Calculated properties

| Compound | Case | Functional | Remark | Result |
|---|---|---|---|---|
| Mo(110)/amorphous SiO2/Mo(110) with an excess of 1.8 O atoms nm⁻² | Si atom (bonded to 4 O at 1.57 to 1.67 Å; 3.0 Å from the defect's centre; 4.5 Å into the amorphous SiO2 from the electrode's outer plane) at Mg on Si's site (3.2 Å into the amorphous SiO2 from the electrode's outer plane) in a stack | LAK ΔSCF on r2SCAN geometries | atoms' shifts narrowly missed their lab check; one small model of the interface; the stack has a lower, rebuilt form; includes a wider rearrangement of the stack; the oxide's binding energies are probably too high | core-level Si 2p binding energy (from the Fermi level, calibrated to one measured line) 103.29 eV |
| TiN(001)/a-Al2O3/TiN(001) (+5.2 O/nm²) | added Si atom (bonded to 5 O at 1.71 to 1.84 Å; 2.2 Å into the amorphous Al2O3 from the electrode's outer plane) at Si on Al's site (2.2 Å into the amorphous Al2O3 from the electrode's outer plane) in a stack | LAK ΔSCF on r2SCAN geometries | atoms' shifts narrowly missed their lab check; one small model of the interface; the stack has a lower, rebuilt form; the oxide's binding energies are probably too high | core-level Si 2p binding energy (from the Fermi level, calibrated to one measured line) 103.03 eV |
| a-SiO2/SnO2(101) (rutile) stack | mean line of the regular Si atoms inside the amorphous SiO2 in a stack | r2SCAN ΔSCF on HSE06 geometries | one small model of the interface | core-level Si 2p binding energy (from the valence band maximum of rutile SnO2, calibrated to one measured line) 100.60 eV |